Simulation summary

Task: estimate the CCSD(T)//ωB97X-D3(BJ) result for the gas-phase dissociative ionization e⁻ + Rh(allyl)(CO)2 → Rh(allyl)(CO) + CO⁺ + 2 e⁻ (remark: not checked against measurements).
Answer: thermochemical onset at 0 K 15.90 eV

Q: What does B2GP-PLYP-D3(BJ)//ωB97X-D3(BJ) give for the gas-phase DEA pathway of MoCl5(NiPr2) with MoCl5⁻ as the ionic fragment and NiPr2 as the neutral fragment (remark: not checked against measurements)?
A: The thermochemical onset at 0 K is -2.80 eV.

Task: estimate the PBE0-D3(BJ)//ωB97X-D3(BJ) result for the gas-phase dissociative ionization e⁻ + LaCl2(NEt2) → LaCl2⁺ + NEt2 + 2 e⁻ (remark: not checked against measurements).
Answer: thermochemical onset at 0 K 9.54 eV

Q: What does r2SCAN-D4//ωB97X-D3(BJ) give for the gas-phase dissociative ionization e⁻ + BMe2(tBu) → BMe2 + tBu⁺ + 2 e⁻ (remark: not checked against measurements)?
A: The thermochemical onset at 0 K is 10.31 eV.

Task: estimate the ωB97M-V//ωB97X-D3(BJ) result for the gas-phase dissociative electron attachment e⁻ + Mg(OH)(dmap) → Mg(OH)⁻ + dmap (dmap: 1-dimethylamino-2-propoxo) (remark: not checked against measurements).
Answer: thermochemical onset at 0 K 3.72 eV

Q: What does B2GP-PLYP-D3(BJ)//ωB97X-D3(BJ) give for the gas-phase dissociative electron attachment e⁻ + Ti(NMe2)3(OSiH3) → Ti(NMe2)3⁻ + SiH3O (remark: not checked against measurements; a ground state's spin is unsure)?
A: The thermochemical onset at 0 K is 5.72 eV.

Task: estimate the r2SCAN-D4//ωB97X-D3(BJ) result for the gas-phase dissociative ionization e⁻ + Cu(MeCp)2 → Cu(MeCp)⁺ + MeCp + 2 e⁻ (remark: not checked against measurements).
Answer: thermochemical onset at 0 K 9.61 eV

Task: estimate the PBE0-D3(BJ)//ωB97X-D3(BJ) result for the gas-phase dissociative ionization e⁻ + SeCl(NHtBu) → SeCl + NHtBu⁺ (rearranged) + 2 e⁻ (remark: not checked against measurements).
Answer: thermochemical onset at 0 K 7.46 eV